Computed values

We ran r²SCAN on Y2IrAs (Amm2) and found that its imaginary dielectric function ε_2 (interband only) at 3 eV is 15 and its imaginary dielectric function ε_2 (interband only) at 5 eV is 8.9. When orthorhombic MgCu₃Si₂ (Immm, no. 71) is calculated with r²SCAN, the imaginary dielectric function ε_2 (interband only) at 0.5 eV is 78, the imaginary dielectric function ε_2 (interband only) at 0.75 eV is 53, the imaginary dielectric function ε_2 (interband only) at 1 eV is 35, the imaginary dielectric function ε_2 (interband only) at 1.25 eV is 26, the imaginary dielectric function ε_2 (interband only) at 1.5 eV is 13 and the imaginary dielectric function ε_2 (interband only) at 2 eV is 7.7. When monoclinic Au₃Sn₂Sb₂ (C2/m, no. 12) is calculated with r2SCAN+rVV10, the imaginary dielectric function ε_2 (interband only) at 3 eV is 12 and the imaginary dielectric function ε_2 (interband only) at 5 eV is 4.6. When orthorhombic LaMg₂Al (Cmcm, no. 63) is calculated with r²SCAN, the imaginary dielectric function ε_2 (interband only) at 0.5 eV is 36, the imaginary dielectric function ε_2 (interband only) at 0.75 eV is 40, the imaginary dielectric function ε_2 (interband only) at 1 eV is 37, the imaginary dielectric function ε_2 (interband only) at 1.25 eV is 44, the imaginary dielectric function ε_2 (interband only) at 1.5 eV is 40 and the imaginary dielectric function ε_2 (interband only) at 2 eV is 26. We ran r²SCAN on monoclinic La₂NiSiN (P2₁/m, no. 11) and found that its imaginary dielectric function ε_2 (interband only) at 0.5 eV is 39, its imaginary dielectric function ε_2 (interband only) at 0.75 eV is 32, its imaginary dielectric function ε_2 (interband only) at 1 eV is 16, its imaginary dielectric function ε_2 (interband only) at 1.25 eV is 11, its imaginary dielectric function ε_2 (interband only) at 1.5 eV is 12 and its imaginary dielectric function ε_2 (interband only) at 2 eV is 9.7. We ran r²SCAN on monoclinic PdPtZn (Pm, no. 6) and found that its imaginary dielectric function ε_2 (interband only) at 0.5 eV is 76, its imaginary dielectric function ε_2 (interband only) at 0.75 eV is 50, its imaginary dielectric function ε_2 (interband only) at 1 eV is 33, its imaginary dielectric function ε_2 (interband only) at 1.25 eV is 28, its imaginary dielectric function ε_2 (interband only) at 1.5 eV is 25 and its imaginary dielectric function ε_2 (interband only) at 2 eV is 18. When orthorhombic ZrPSe (Immm, no. 71) is calculated with r²SCAN, the imaginary dielectric function ε_2 (interband only) at 3 eV is 15 and the imaginary dielectric function ε_2 (interband only) at 5 eV is 13. When monoclinic Pd₃Pt₂Ga₂ (C2/m, no. 12) is calculated with r²SCAN, the imaginary dielectric function ε_2 (interband only) at 0.5 eV is 54, the imaginary dielectric function ε_2 (interband only) at 0.75 eV is 39, the imaginary dielectric function ε_2 (interband only) at 1 eV is 31, the imaginary dielectric function ε_2 (interband only) at 1.25 eV is 26, the imaginary dielectric function ε_2 (interband only) at 1.5 eV is 23 and the imaginary dielectric function ε_2 (interband only) at 2 eV is 19. When cubic Hf₂IrCu (Fm3̄m, no. 225) is calculated with r²SCAN, the imaginary dielectric function ε_2 (interband only) at 0.5 eV is 69, the imaginary dielectric function ε_2 (interband only) at 0.75 eV is 43, the imaginary dielectric function ε_2 (interband only) at 1 eV is 36, the imaginary dielectric function ε_2 (interband only) at 1.25 eV is 22, the imaginary dielectric function ε_2 (interband only) at 1.5 eV is 20 and the imaginary dielectric function ε_2 (interband only) at 2 eV is 12. When tetragonal Mg₇Ga (I4/mmm, no. 139) is calculated with r²SCAN, the imaginary dielectric function ε_2 (interband only) at 0.5 eV is 145, the imaginary dielectric function ε_2 (interband only) at 0.75 eV is 94, the imaginary dielectric function ε_2 (interband only) at 1 eV is 66, the imaginary dielectric function ε_2 (interband only) at 1.25 eV is 48, the imaginary dielectric function ε_2 (interband only) at 1.5 eV is 27 and the imaginary dielectric function ε_2 (interband only) at 2 eV is 11. When BaCu3Zn9 (C2/m) is calculated with r²SCAN, the imaginary dielectric function ε_2 (interband only) at 3 eV is 10 and the imaginary dielectric function ε_2 (interband only) at 5 eV is 4.4. We ran r²SCAN on tetragonal FeCoPt₂ (I4/mmm, no. 139) and found that its imaginary dielectric function ε_2 (interband only) at 0.5 eV is 8.9, its imaginary dielectric function ε_2 (interband only) at 0.75 eV is 14, its imaginary dielectric function ε_2 (interband only) at 1 eV is 19, its imaginary dielectric function ε_2 (interband only) at 1.25 eV is 30, its imaginary dielectric function ε_2 (interband only) at 1.5 eV is 33 and its imaginary dielectric function ε_2 (interband only) at 2 eV is 32. When Cu3AuZn2 (C2/c) is calculated with r²SCAN, the imaginary dielectric function ε_2 (interband only) at 3 eV is 9.2 and the imaginary dielectric function ε_2 (interband only) at 5 eV is 4.7. When monoclinic La₈AuAl₂ (C2/m, no. 12) is calculated with r²SCAN, the imaginary dielectric function ε_2 (interband only) at 3 eV is 9.6 and the imaginary dielectric function ε_2 (interband only) at 5 eV is 5.1. We ran r2SCAN+U on quadruple perovskite NaMn₇O₁₂ (Im3̄, no. 204) and found that its imaginary dielectric function ε_2 (interband only) at 0.5 eV is 5.2, its imaginary dielectric function ε_2 (interband only) at 0.75 eV is 4.0, its imaginary dielectric function ε_2 (interband only) at 1 eV is 4.4, its imaginary dielectric function ε_2 (interband only) at 1.25 eV is 4.0, its imaginary dielectric function ε_2 (interband only) at 1.5 eV is 3.0 and its imaginary dielectric function ε_2 (interband only) at 2 eV is 3.8. When monoclinic TaNbW (C2/m, no. 12) is calculated with r²SCAN, the imaginary dielectric function ε_2 (interband only) at 3 eV is 20 and the imaginary dielectric function ε_2 (interband only) at 5 eV is 21. When AgAuF (P3m1) is calculated with r²SCAN, the imaginary dielectric function ε_2 (interband only) at 3 eV is 6.8 and the imaginary dielectric function ε_2 (interband only) at 5 eV is 3.6. When tetragonal HoOs₂Si₂ (I4/mmm, no. 139) is calculated with r²SCAN, the imaginary dielectric function ε_2 (interband only) at 0.5 eV is 46, the imaginary dielectric function ε_2 (interband only) at 0.75 eV is 33, the imaginary dielectric function ε_2 (interband only) at 1 eV is 24, the imaginary dielectric function ε_2 (interband only) at 1.25 eV is 18, the imaginary dielectric function ε_2 (interband only) at 1.5 eV is 12 and the imaginary dielectric function ε_2 (interband only) at 2 eV is 7.1. When Ti3C2S (P63/mmc) is calculated with r²SCAN, the imaginary dielectric function ε_2 (interband only) at 3 eV is 10 and the imaginary dielectric function ε_2 (interband only) at 5 eV is 11. When tetragonal CaMg₂In₉ (P4/mmm, no. 123) is calculated with r²SCAN, the imaginary dielectric function ε_2 (interband only) at 3 eV is 6.9 and the imaginary dielectric function ε_2 (interband only) at 5 eV is 1.8. When CaNi2Ga2B (P4/mmm) is calculated with r²SCAN, the imaginary dielectric function ε_2 (interband only) at 3 eV is 14 and the imaginary dielectric function ε_2 (interband only) at 5 eV is 8.7. When monoclinic Zr₂B (C2/m, no. 12) is calculated with r²SCAN, the imaginary dielectric function ε_2 (interband only) at 3 eV is 13 and the imaginary dielectric function ε_2 (interband only) at 5 eV is 8.5. When monoclinic PtSn₂Bi₂Se₂ (C2/m, no. 12) is calculated with r2SCAN+rVV10, the imaginary dielectric function ε_2 (interband only) at 0.5 eV is 40, the imaginary dielectric function ε_2 (interband only) at 0.75 eV is 29, the imaginary dielectric function ε_2 (interband only) at 1 eV is 17, the imaginary dielectric function ε_2 (interband only) at 1.25 eV is 23, the imaginary dielectric function ε_2 (interband only) at 1.5 eV is 23 and the imaginary dielectric function ε_2 (interband only) at 2 eV is 23. We ran r²SCAN on tetragonal Ti₂CuSn (P4/mmm, no. 123) and found that its imaginary dielectric function ε_2 (interband only) at 3 eV is 12 and its imaginary dielectric function ε_2 (interband only) at 5 eV is 12.